formula & space group & system & functional & result \\
\hline
Sc$_{2}$PdCuAl$_{4}$ & Amm2, No. 38 & - & vdW-DF3-opt1 & electronic DOS in a window of about ±0.4 eV centered on the Fermi energy 0.379 states/eV per atom \\
Hf$_{2}$MnIr & P4/mmm, No. 123 & (110) facet, t$_{film}$ = 4.5 Å & DFT (PBEsol) & electronic DOS in a window of about ±0.2 eV centered on the Fermi energy 0.938 states/eV per atom; spin polarization P close to the Fermi level -28.64 %; largest local spin magnetic moment μ$_{spin}$ 2.219 μB \\
La$_{4}$Sn$_{2}$O & I4/mmm, No. 139 & (100) facet, t$_{film}$ = 12.1 Å & r2SCAN meta-GGA & WF 2.82 eV \\
In$_{4}$NAs$_{2}$Bi & Cm, No. 8 & - & r2SCAN meta-GGA & calculated bandgap energy 0.00 eV \\
Au$_{2}$In$_{3}$ & P$\bar{3}$m1, No. 164 & Ag at the Au position (Ag$_{\mathrm{Au}}$), with 8.33% silver & r2SCAN meta-GGA & cell length a 4.570 Å; lattice parameter c 6.405 Å; average bond length at the dopant site (11 nearest neighbors) 3.056 Å; ΔV$_{atom}$/V$_{atom}$ -0.350 % \\
Ta$_{2}$Mn$_{3}$Au & P6$_{3}$/mmc, No. 194 & - & HSEsol & atomic volume 13.6 Å³/atom \\
TiVMo6 & P4/mmm & Zr substituting for V, 1 in 4 & r²SCAN+D3(BJ)-ATM & electronic DOS in a window of about ±0.4 eV centered on the Fermi energy 0.657 states/eV per atom \\
ordered Cd$_{0.25}$Hg$_{0.75}$S$_{0.25}$Te$_{0.75}$ & Amm2, No. 38 & - & DFT (PBEsol) & G$_{VRH}$ 13.60 GPa; modulus of elasticity (Hill average) 37.05 GPa; ν$_{VRH}$ 0.362 \\
Hf4C2SO & C2/m & - & r2SCAN meta-GGA & electronic DOS in a window of about ±0.4 eV centered on the Fermi energy 0.242 states/eV per atom \\
MgInAlO$_{4}$ & Cm, No. 8 & neutral vacancy on the O sublattice (V$_{\mathrm{O}}$) (next to 1 Al, 1 In and 2 Mg), cell size N$_{atoms}$ = 28 & HSE06 hybrid DFT & calculated width of the largest electronic gap close to E$_{F}$ 2.696 eV; calculated electronic gap between occupied and empty levels 2.696 eV \\
TiHf$_{2}$NbC$_{4}$ & R3m, No. 160 & neutral Ti-on-Nb antisite (Ti$_{\mathrm{Nb}}$), cell size N$_{atoms}$ = 32 & HSE06 hybrid DFT & electronic DOS in a window of about ±0.4 eV centered on the Fermi energy 0.157 states/eV per atom \\
Pb4SnS3Se2 & Cm & (010) surface, 4.2 Å film & HSE06 hybrid DFT & electron affinity 2.98 eV \\